We ran PBE on Cd2HgS2Se (P3m1) (at 1.5 gigapascals) and found that its mean atomic volume is 27 Å3/atom. When ordered Mn3Ge0.5Si0.5 (P4/mmm) is calculated with PET-OMat-S (machine-learned potential) (remark: not the ground state), the incompressibility is 143 GPa.